DFT results

Rb2Pb(SeO4)2 [R-3m, #166] by DFT-r2SCAN => volume 16.3 Å³/atom
In2S [P31m] by r2SCAN+rVV10 => volume 24.7 Å³/atom